With PBEsol on HSE06 geometries, we obtain for a Si dangling bond (backed by three O) with added OH (charge 0; 4.5 Å into the amorphous SiO2 from the interface; nearest its centre are O at 0.5 Å, H at 1.0 Å and Si at 1.3 Å) in a stack of film of SiO2 on (110) Si0.75Ge0.25 fully strained to Si (remark: atoms' shifts narrowly missed their lab check; one small model of the interface) a change in initial-state O 1s binding energy caused by the defect at one atom 3.7 Å from its centre of -0.04 eV, a change in initial-state Si 2p binding energy caused by the defect at one atom 3.8 Å from its centre of -0.08 eV, a change in initial-state Si 2p binding energy caused by the defect at one atom 3.9 Å from its centre of 0.17 eV, a change in initial-state O 1s binding energy caused by the defect at one atom 3.9 Å from its centre of 0.09 eV, a change in initial-state Si 2p binding energy caused by the defect at one atom 4.0 Å from its centre of -0.06 eV and a change in initial-state O 1s binding energy caused by the defect at one atom 4.0 Å from its centre of -0.08 eV.
With PBEsol on HSE06 geometries, we obtain for interstitial H (charge +1; 1.0 Å into the amorphous GeO2 from the interface; nearest its centre are H at 0.0 Å, O at 1.0 Å and O at 1.5 Å) in a stack of GeO2/Ge(001) interface (remark: atoms' shifts narrowly missed their lab check; one small model of the interface) a change in initial-state O 1s binding energy caused by the defect at one atom 2.9 Å from its centre of 0.41 eV, a change in initial-state Ge 2p binding energy caused by the defect at one atom 3.0 Å from its centre of 0.53 eV, a change in initial-state O 1s binding energy caused by the defect at one atom 3.0 Å from its centre of 0.66 eV, a change in initial-state O 1s binding energy caused by the defect at one atom 3.4 Å from its centre of 0.46 eV, a change in initial-state O 1s binding energy caused by the defect at one atom 3.5 Å from its centre of 0.37 eV and a change in initial-state Ge 2p binding energy caused by the defect at one atom 3.5 Å from its centre of 0.29 eV.
Calculations on an O vacancy (charge +2; 6.5 Å into the amorphous InGa3Zn2O8 from the interface; nearest its centre are O at 1.5 Å, Ga at 2.0 Å and In at 2.4 Å) in a stack of amorphous Al2O3 on an amorphous InGa3Zn2O8 substrate with PBEsol on HSE06 geometries (remark: atoms' shifts narrowly missed their lab check; one small model of the interface; includes a wider rearrangement of the stack; atoms move off their sites) yield an initial-state O 1s core-level shift (CLS) in binding energy due to the defect for a single atom at 3.4 Å from its centre (higher in value of 2 inequivalent sites there) of 0.49 eV, a change in initial-state Zn 2p binding energy caused by the defect at one atom 3.4 Å from its centre of 0.80 eV, an initial-state ΔBE(O 1s) due to the defect (single atom, 3rd highest ΔBE of 3 site types 3.5 Å from defect center) of -0.09 eV, a defect-induced initial-state O 1s binding-energy shift for one atom 3.5 Å from the defect center (2nd highest value among 3 site types at that distance) of 0.21 eV and a defect-induced O 1s XPS binding energy shift in the initial-state approximation for the one atom of the highest-valued of 3 types located 3.5 Å from the center of the defect of 0.39 eV.
Calculations on an O vacancy with added S (charge +4; 5.3 Å into the amorphous Al2O3 from the interface; nearest its centre are S at 0.0 Å, O at 1.6 Å and O at 1.6 Å) in a stack of amorphous Al2O3 on an amorphous InGaZnO4 substrate with PBEsol on HSE06 geometries (remark: atoms' shifts narrowly missed their lab check; one small model of the interface; includes a wider rearrangement of the stack; atoms move off their sites) yield an initial-state ΔBE(O 1s) due to the defect (single atom, lower ΔBE of 2 site types 1.6 Å from defect center) of 3.44 eV, an initial-state O 1s core-level shift (CLS) in binding energy due to the defect for a single atom at 1.6 Å from its centre (higher in value of 2 inequivalent sites there) of 3.82 eV, a change in initial-state Al 2p binding energy caused by the defect at one atom 2.4 Å from its centre of 0.83 eV, a change in initial-state Al 2p binding energy caused by the defect at one atom 2.5 Å from its centre of 1.88 eV, an initial-state ΔBE(O 1s) due to the defect (single atom, 3rd highest ΔBE of 3 site types 2.7 Å from defect center) of 0.90 eV and a defect-induced initial-state O 1s binding-energy shift for one atom 2.7 Å from the defect center (2nd highest value among 3 site types at that distance) of 1.22 eV.
Calculations on an O vacancy (charge +2; 3.1 Å into the amorphous Al2O3 from the interface; nearest its centre are O at 1.2 Å, Al at 1.7 Å and Al at 1.9 Å) in a stack of amorphous HfO2 on amorphous Al2O3 with PBEsol on HSE06 geometries (remark: atoms' shifts narrowly missed their lab check; one small model of the interface; atoms move off their sites; the defect has rebonded away from its first site) yield an initial-state ΔBE(O 1s) due to the defect (single atom, 3rd highest ΔBE of 3 site types 2.7 Å from defect center) of 0.34 eV, a defect-induced initial-state O 1s binding-energy shift for one atom 2.7 Å from the defect center (2nd highest value among 3 site types at that distance) of 0.71 eV, a defect-induced O 1s XPS binding energy shift in the initial-state approximation for the one atom of the highest-valued of 3 types located 2.7 Å from the center of the defect of 1.02 eV, a change in initial-state O 1s binding energy caused by the defect at one atom 2.8 Å from its centre of 0.39 eV, a change in initial-state Al 2p binding energy caused by the defect at one atom 2.9 Å from its centre of 0.94 eV and a change in initial-state O 1s binding energy caused by the defect at one atom 3.0 Å from its centre of 0.32 eV.
With PBEsol on HSE06 geometries, we obtain for an O vacancy (charge +2; 3.4 Å into the monoclinic HfO2 from the interface; nearest its centre are O at 0.3 Å, Hf at 2.0 Å and Hf at 2.1 Å) in a stack of HfO2 (monoclinic, (001) orientation) on SiO2 (amorphous) (remark: atoms' shifts narrowly missed their lab check; one small model of the interface; atoms move off their sites; the defect has rebonded away from its first site) a change in initial-state O 1s binding energy caused by the defect at one atom 0.3 Å from its centre of 1.37 eV, a change in initial-state Hf 4f binding energy caused by the defect at one atom 2.0 Å from its centre of 0.56 eV, an initial-state ΔBE(Hf 4f) due to the defect (single atom, lower ΔBE of 2 site types 2.1 Å from defect center) of 0.48 eV, an initial-state Hf 4f core-level shift (CLS) in binding energy due to the defect for a single atom at 2.1 Å from its centre (higher in value of 2 inequivalent sites there) of 1.09 eV, a change in initial-state O 1s binding energy caused by the defect at one atom 2.5 Å from its centre of 0.66 eV and an initial-state ΔBE(O 1s) due to the defect (single atom, lower ΔBE of 2 site types 2.6 Å from defect center) of 0.40 eV.
Calculations on an O vacancy (charge +2; 2.1 Å into the amorphous Al2O3 from the interface; nearest its centre are Al at 2.2 Å, O at 2.4 Å and O at 2.5 Å) in a stack of amorphous Al2O3 on an amorphous In3GaZn2O8 substrate with PBEsol on HSE06 geometries (remark: atoms' shifts narrowly missed their lab check; one small model of the interface; includes a wider rearrangement of the stack; atoms move off their sites) yield a change in initial-state O 1s binding energy caused by the defect at one atom 2.8 Å from its centre of 0.23 eV, a change in initial-state Al 2p binding energy caused by the defect at one atom 3.0 Å from its centre of 0.57 eV, an initial-state ΔBE(O 1s) due to the defect (single atom, lower ΔBE of 2 site types 3.0 Å from defect center) of -0.18 eV, an initial-state O 1s core-level shift (CLS) in binding energy due to the defect for a single atom at 3.0 Å from its centre (higher in value of 2 inequivalent sites there) of -0.09 eV, a change in initial-state Al 2p binding energy caused by the defect at one atom 3.1 Å from its centre of 0.33 eV and a change in initial-state Al 2p binding energy caused by the defect at one atom 3.2 Å from its centre of 1.09 eV.
Calculations on an O dangling bond (backed by two Hf) with F in place of the O (charge 0; 1.4 Å into the amorphous HfO2 from the interface; nearest its centre are F at 0.0 Å, Hf at 2.1 Å and Hf at 2.1 Å) in a stack of a-HfO2/1L-WSe2 heterostructure with PBEsol on HSE06+D3(BJ) geometries (remark: atoms' shifts narrowly missed their lab check; one small model of the interface) yield a change in initial-state O 1s binding energy caused by the defect at one atom 3.0 Å from its centre of 0.04 eV, a change in initial-state Se 3d binding energy caused by the defect at one atom 3.1 Å from its centre of -0.19 eV, a change in initial-state Hf 4f binding energy caused by the defect at one atom 3.6 Å from its centre of -0.08 eV, a change in initial-state O 1s binding energy caused by the defect at one atom 3.9 Å from its centre of -0.04 eV, a change in initial-state Se 3d binding energy caused by the defect at one atom 4.0 Å from its centre of -0.05 eV and an initial-state ΔBE(O 1s) due to the defect (single atom, lower ΔBE of 2 site types 4.0 Å from defect center) of -0.06 eV.
Calculations on an O vacancy (charge +2; at the interface; nearest its centre are O at 1.2 Å, O at 2.2 Å and Hf at 2.2 Å) in a stack of Hf0.5Zr0.5O2 (orthorhombic, (100) orientation) on Al2O3 (amorphous) with PBEsol on HSE06 geometries (remark: atoms' shifts narrowly missed their lab check; one small model of the interface; the alloy is an ordered stand-in) yield a change in initial-state O 1s binding energy caused by the defect at one atom 2.4 Å from its centre of 0.72 eV, an initial-state ΔBE(O 1s) due to the defect (single atom, lower ΔBE of 2 site types 2.6 Å from defect center) of 0.48 eV, an initial-state O 1s core-level shift (CLS) in binding energy due to the defect for a single atom at 2.6 Å from its centre (higher in value of 2 inequivalent sites there) of 0.87 eV, a change in initial-state Al 2p binding energy caused by the defect at one atom 2.7 Å from its centre of 0.30 eV, an initial-state ΔBE(O 1s) due to the defect (single atom, lower ΔBE of 2 site types 2.7 Å from defect center) of 0.37 eV and an initial-state O 1s core-level shift (CLS) in binding energy due to the defect for a single atom at 2.7 Å from its centre (higher in value of 2 inequivalent sites there) of 0.64 eV.
Calculations on interstitial O (charge -2; 0.8 Å into the amorphous In3GaZn2O8 from the interface; nearest its centre are O at 0.0 Å, Zn at 2.0 Å and Zn at 2.0 Å) in a stack of amorphous HfO2 on amorphous In3GaZn2O8 with PBEsol on HSE06 geometries (remark: atoms' shifts narrowly missed their lab check; one small model of the interface; includes a wider rearrangement of the stack) yield a change in initial-state O 1s binding energy caused by the defect at one atom 3.3 Å from its centre of -0.39 eV, a change in initial-state Ga 2p binding energy caused by the defect at one atom 3.3 Å from its centre of -0.29 eV and a change in initial-state O 1s binding energy caused by the defect at one atom 3.5 Å from its centre of -0.48 eV.
With PBEsol on HSE06 geometries, we obtain for an O vacancy (charge +2; 0.5 Å into the amorphous Al2O3 from the interface; nearest its centre are O at 1.6 Å, Al at 1.8 Å and O at 2.1 Å) in a stack of amorphous Al2O3 on an amorphous SiO2 substrate (remark: atoms' shifts narrowly missed their lab check; one small model of the interface; includes a wider rearrangement of the stack) a change in initial-state O 1s binding energy caused by the defect at one atom 1.6 Å from its centre of 1.20 eV, a change in initial-state Al 2p binding energy caused by the defect at one atom 1.8 Å from its centre of 0.35 eV, a change in initial-state O 1s binding energy caused by the defect at one atom 2.1 Å from its centre of -1.23 eV, a change in initial-state Al 2p binding energy caused by the defect at one atom 2.6 Å from its centre of 0.66 eV, a change in initial-state O 1s binding energy caused by the defect at one atom 2.7 Å from its centre of 0.68 eV and a change in initial-state Al 2p binding energy caused by the defect at one atom 2.7 Å from its centre of 1.27 eV.
With PBEsol on HSE06 geometries, we obtain for an O vacancy with 2 La in place of Zr and Hf beside it (charge 0; 0.8 Å into the orthorhombic Hf0.5Zr0.5O2 from the interface; nearest its centre are La at 1.6 Å, O at 1.7 Å and La at 1.9 Å) in a stack of Hf0.5Zr0.5O2 (orthorhombic, (100) orientation) on SiO2 (amorphous) (remark: atoms' shifts narrowly missed their lab check; one small model of the interface; the alloy is an ordered stand-in) a change in initial-state O 1s binding energy caused by the defect at one atom 1.7 Å from its centre of 0.20 eV, a change in initial-state O 1s binding energy caused by the defect at one atom 2.3 Å from its centre of -0.19 eV, a change in initial-state O 1s binding energy caused by the defect at one atom 2.4 Å from its centre of 0.49 eV, a change in initial-state O 1s binding energy caused by the defect at one atom 2.5 Å from its centre of -0.14 eV, a change in initial-state O 1s binding energy caused by the defect at one atom 2.7 Å from its centre of -0.05 eV and a change in initial-state Si 2p binding energy caused by the defect at one atom 3.0 Å from its centre of 0.09 eV.
Calculations on Si on Zr's site (3.2 Å into the orthorhombic Hf0.5Zr0.5O2 from the electrode's outer plane that the polarization points away from; nearest its centre are Si at 0.0 Å, O at 1.6 Å and O at 1.6 Å) in a stack of orthorhombic Hf0.5Zr0.5O2 between TiN(111) electrodes with 5.6 more O per nm² with PBEsol on r2SCAN geometries (remark: atoms' shifts narrowly missed their lab check; one small model of the interface; the oxide has a head-to-head domain wall) yield an initial-state O 1s core-level shift (CLS) in binding energy due to the defect for a single atom at 3.1 Å from its centre (higher in value of 2 inequivalent sites there) of 0.01 eV, an initial-state ΔBE(O 1s) due to the defect (single atom, lower ΔBE of 2 site types 3.3 Å from defect center) of -0.42 eV, an initial-state O 1s core-level shift (CLS) in binding energy due to the defect for a single atom at 3.3 Å from its centre (higher in value of 2 inequivalent sites there) of -0.12 eV, a change in initial-state Hf 4f binding energy caused by the defect at one atom 3.3 Å from its centre of 0.15 eV, a change in initial-state Ti 2p binding energy caused by the defect at one atom 3.3 Å from its centre of 0.26 eV and a change in initial-state Zr 3d binding energy caused by the defect at one atom 3.3 Å from its centre of -0.01 eV.
Calculations on an N vacancy with added 2 H (charge +1; 0.3 Å into the amorphous SiO2 from the interface; nearest its centre are H at 1.5 Å, O at 1.5 Å and H at 2.1 Å) in a stack of SiO2 on GaN(1-100) with PBEsol on HSE06 geometries (remark: atoms' shifts narrowly missed their lab check; one small model of the interface; atoms move off their sites; a lower structure may be missing) yield a change in initial-state O 1s binding energy caused by the defect at one atom 1.5 Å from its centre of 1.72 eV, a change in initial-state Ga 2p binding energy caused by the defect at one atom 2.3 Å from its centre of 0.46 eV, a change in initial-state Si 2p binding energy caused by the defect at one atom 2.4 Å from its centre of 0.24 eV, a change in initial-state O 1s binding energy caused by the defect at one atom 2.7 Å from its centre of 0.56 eV, a change in initial-state Ga 2p binding energy caused by the defect at one atom 2.7 Å from its centre of 0.13 eV and an initial-state ΔBE(Ga 2p) due to the defect (single atom, lower ΔBE of 2 site types 2.8 Å from defect center) of 0.29 eV.
With PBEsol on r2SCAN geometries, we obtain for an O vacancy (3.9 Å into the amorphous ZrO2 from the electrode's outer plane; nearest its centre are O at 0.6 Å, Zr at 1.9 Å and Zr at 2.1 Å) in a stack of amorphous ZrO2 between TiN(001) electrodes with 5.2 more O per nm² (remark: atoms' shifts narrowly missed their lab check; one small model of the interface; includes a wider rearrangement of the stack; atoms move off their sites; the defect has rebonded away from its first site) an initial-state ΔBE(O 1s) due to the defect (avg. of 2 atoms, 2.7 Å from defect center) of 0.11 eV, a change in initial-state O 1s binding energy caused by the defect at one atom 3.0 Å from its centre of 0.16 eV, a change in initial-state O 1s binding energy caused by the defect at one atom 3.1 Å from its centre of 0.20 eV, a change in initial-state O 1s binding energy caused by the defect at one atom 3.2 Å from its centre of 0.07 eV, an initial-state ΔBE(O 1s) due to the defect (single atom, lower ΔBE of 2 site types 3.4 Å from defect center) of 0.07 eV and an initial-state O 1s core-level shift (CLS) in binding energy due to the defect for a single atom at 3.4 Å from its centre (higher in value of 2 inequivalent sites there) of 0.18 eV.
With PBEsol on HSE06 geometries, we obtain for an O vacancy with added S (charge +6; 0.9 Å into the amorphous Al2O3 from the interface; nearest its centre are S at 0.0 Å, O at 1.5 Å and O at 1.5 Å) in a stack of amorphous Al2O3 on amorphous InGaZn4O7 (remark: atoms' shifts narrowly missed their lab check; one small model of the interface; includes a wider rearrangement of the stack; an unsure alignment; atoms move off their sites; the passivant doesn't stay bonded at the defect) a change in initial-state O 1s binding energy caused by the defect at one atom 3.5 Å from its centre of 1.36 eV, a change in initial-state Zn 2p binding energy caused by the defect at one atom 3.5 Å from its centre of 0.83 eV, a change in initial-state Ga 2p binding energy caused by the defect at one atom 3.6 Å from its centre of 0.69 eV and a change in initial-state O 1s binding energy caused by the defect at one atom 3.6 Å from its centre of 1.34 eV.
With PBEsol on HSE06 geometries, we obtain for interstitial H (charge -1; 2.2 Å into the amorphous SiO2 from the SiO2/Hf0.5Zr0.5O2 interface nearest the channel's lower face; nearest its centre are H at 0.0 Å, Si at 1.4 Å and O at 2.4 Å) in a stack of Hf0.5Zr0.5O2/SiO2/Si(001) (remark: atoms' shifts narrowly missed their lab check; one small model of the interface) a change in initial-state O 1s binding energy caused by the defect at one atom 3.5 Å from its centre of -0.24 eV, a change in initial-state Si 2p binding energy caused by the defect at one atom 3.6 Å from its centre of -0.64 eV, a change in initial-state O 1s binding energy caused by the defect at one atom 3.6 Å from its centre of -0.14 eV and a change in initial-state Zr 3d binding energy caused by the defect at one atom 3.7 Å from its centre of -0.90 eV.
With PBEsol on HSE06 geometries, we obtain for an O vacancy with added 2 H (charge +4; 5.2 Å into the amorphous In2O3 from the interface; nearest its centre are O at 1.7 Å, In at 1.8 Å and O at 1.9 Å) in a stack of amorphous HfO2 on an amorphous In2O3 substrate (remark: atoms' shifts narrowly missed their lab check; one small model of the interface; includes a wider rearrangement of the stack; an unsure alignment; the passivant doesn't stay bonded at the defect) a change in initial-state O 1s binding energy caused by the defect at one atom 1.7 Å from its centre of 0.58 eV, a change in initial-state In 3d binding energy caused by the defect at one atom 1.8 Å from its centre of 0.41 eV, a change in initial-state O 1s binding energy caused by the defect at one atom 1.9 Å from its centre of 0.82 eV, a change in initial-state In 3d binding energy caused by the defect at one atom 2.1 Å from its centre of 0.32 eV, a change in initial-state O 1s binding energy caused by the defect at one atom 2.3 Å from its centre of 0.67 eV and a change in initial-state In 3d binding energy caused by the defect at one atom 2.6 Å from its centre of -0.18 eV.
With PBEsol on r2SCAN geometries, we obtain for interstitial Cl (2.2 Å into the amorphous Al2O3 from the electrode's outer plane; nearest its centre are Cl at 0.0 Å, Al at 2.2 Å and Mo at 2.5 Å) in a stack of Mo(110)/a-Al2O3/Mo(110) stack with 6.2 extra O atoms per nm² (remark: atoms' shifts narrowly missed their lab check; one small model of the interface; the stack has a lower, rebuilt form; includes a wider rearrangement of the stack) a change in initial-state O 1s binding energy caused by the defect at one atom 3.1 Å from its centre of -0.24 eV, a change in initial-state O 1s binding energy caused by the defect at one atom 3.4 Å from its centre of -0.29 eV, a change in initial-state Al 2p binding energy caused by the defect at one atom 3.4 Å from its centre of -0.14 eV and a change in initial-state Mo 3d binding energy caused by the defect at one atom 3.5 Å from its centre of 0.04 eV.
Calculations on an O vacancy with added Cl (charge +1; 2.1 Å into the amorphous Al2O3 from the interface; nearest its centre are Cl at 0.0 Å, Al at 2.2 Å and Al at 2.4 Å) in a stack of amorphous Al2O3 on cubic bixbyite In2O3(001) with PBEsol on HSE06 geometries (remark: atoms' shifts narrowly missed their lab check; one small model of the interface; includes a wider rearrangement of the stack) yield a change in initial-state O 1s binding energy caused by the defect at one atom 3.0 Å from its centre of 0.37 eV, an initial-state O 1s binding-energy shift caused by the defect (one atom 3.2 Å from the defect's centre, the 4th highest in value of 4 sorts there) of 0.16 eV, an initial-state ΔBE(O 1s) due to the defect (single atom, 3rd highest ΔBE of 4 site types 3.2 Å from defect center) of 0.29 eV, a defect-induced initial-state O 1s binding-energy shift for one atom 3.2 Å from the defect center (2nd highest value among 4 site types at that distance) of 0.36 eV, a defect-induced O 1s XPS binding energy shift in the initial-state approximation for the one atom of the highest-valued of 4 types located 3.2 Å from the center of the defect of 0.47 eV and a change in initial-state Al 2p binding energy caused by the defect at one atom 3.2 Å from its centre of 0.40 eV.
Calculations on Al on Mo's site (in the electrode's outer plane; nearest its centre are Al at 0.0 Å, O at 1.9 Å and Mo at 2.7 Å) in a stack of monoclinic HfO2(010) between molybdenum(110) electrodes with PBEsol on r2SCAN geometries (remark: atoms' shifts narrowly missed their lab check; one small model of the interface) yield a change in initial-state O 1s binding energy caused by the defect at one atom 4.2 Å from its centre of 0.14 eV.
Calculations on an O vacancy (charge +2; 1.5 Å into the amorphous HfO2 from the SiO2/HfO2 interface nearest the channel's upper face; nearest its centre are Hf at 2.1 Å, O at 2.1 Å and Hf at 2.2 Å) in a stack of HfO2/SiO2/Si(110) with PBEsol on HSE06 geometries (remark: atoms' shifts narrowly missed their lab check; one small model of the interface) yield a change in initial-state O 1s binding energy caused by the defect at one atom 2.5 Å from its centre of 0.89 eV, a change in initial-state O 1s binding energy caused by the defect at one atom 2.6 Å from its centre of 0.69 eV, a change in initial-state O 1s binding energy caused by the defect at one atom 2.7 Å from its centre of 0.56 eV, a change in initial-state O 1s binding energy caused by the defect at one atom 2.9 Å from its centre of 0.67 eV, a change in initial-state O 1s binding energy caused by the defect at one atom 3.0 Å from its centre of 0.22 eV and a change in initial-state O 1s binding energy caused by the defect at one atom 3.1 Å from its centre of 0.27 eV.
Calculations on interstitial C (charge -1; spin moment 1 μB; 1.1 Å into the amorphous SiO2 from the interface; nearest its centre are C at 0.0 Å, O at 1.2 Å and C at 1.5 Å) in a stack of SiO2 on (1-100) 4H-SiC with PBEsol on HSE06 geometries (remark: atoms' shifts narrowly missed their lab check; one small model of the interface; includes a wider rearrangement of the stack; atoms move off their sites) yield a change in initial-state O 1s binding energy caused by the defect at one atom 1.2 Å from its centre of -0.05 eV, a change in initial-state C 1s binding energy caused by the defect at one atom 1.5 Å from its centre of -1.18 eV, a change in initial-state O 1s binding energy caused by the defect at one atom 2.7 Å from its centre of -0.15 eV, a mean defect-induced chemical shift of the silicon 2p binding energy (initial state, 2 atoms, lower-valued of 2 environments at 2.7 Å from the defect centre) of -0.29 eV, an initial-state Si 2p core-level shift (CLS) in binding energy due to the defect for a single atom at 2.7 Å from its centre (higher in value of 2 inequivalent sites there) of -0.12 eV and a change in initial-state O 1s binding energy caused by the defect at one atom 2.8 Å from its centre of -0.28 eV.
With PBEsol on HSE06 geometries, we obtain for an O vacancy (charge +2; 1.1 Å into the amorphous Al2O3 from the interface; nearest its centre are O at 1.5 Å, Al at 1.7 Å and Al at 2.2 Å) in a stack of amorphous ZrO2 on an amorphous Al2O3 substrate (remark: atoms' shifts narrowly missed their lab check; one small model of the interface) a change in initial-state O 1s binding energy caused by the defect at one atom 1.5 Å from its centre of 0.87 eV, a change in initial-state Al 2p binding energy caused by the defect at one atom 1.7 Å from its centre of 0.74 eV, a change in initial-state Al 2p binding energy caused by the defect at one atom 2.2 Å from its centre of 0.75 eV, a change in initial-state O 1s binding energy caused by the defect at one atom 2.2 Å from its centre of 1.23 eV, a change in initial-state O 1s binding energy caused by the defect at one atom 2.4 Å from its centre of 1.03 eV and a change in initial-state Zr 3d binding energy caused by the defect at one atom 2.4 Å from its centre of 0.54 eV.